| Formula | Symmetry | Case | Functional | Remark | Result |
|---|---|---|---|---|---|
| K2BC3N3 | Fdd2, No. 43 | S replacing N (4-fold site), sublattice concentration 1/12 | r2SCAN | - | theoretical largest gap near EF 1.696 eV; theoretical E_gap (HOMO-LUMO) 1.696 eV |
| La3Pd6Zn2Al | P-3m1 | (10-10) surface, 4.9 Å film | WC | - | DOS near EF (about ±0.2 eV) 0.489 states/eV per atom |
| TaS2 | Cm | - | r2SCAN+D3(BJ) | - | DOS near EF (about ±0.4 eV) 0.502 states/eV per atom |
| GaAl4P2As3 | I-4m2 | (100) surface, 7.9 Å film | r2SCAN+rVV10 | - | electron affinity 4.2 eV |
| NiAuSn3 | P21/c, No. 14 | (110) surface, thickness t = 9.2 Å | LDA | doubtful: it includes the strain energy of another functional's geometry | E_surf 0.8 J/m^2 |
| Ce2In | P63/mmc, No. 194 | (11-20) surface, thickness t = 8.1 Å | PBEsol | - | net spin moment 0.7 μB per atom |
| CoSn4 | Ccce, No. 68 | (010) surface, thickness t = 5.7 Å | PBEsol | - | average nearest-neighbor distance 2.644 Å; height difference between the highest and lowest nuclei in the film 2.781 Å; shortest interatomic distance 2.644 Å |
| ScTa2Ga4 | I4/mmm, No. 139 | (101) surface, thickness t = 4.2 Å | r2SCAN-L | - | DOS near EF (about ±0.2 eV) 0.879 states/eV per atom |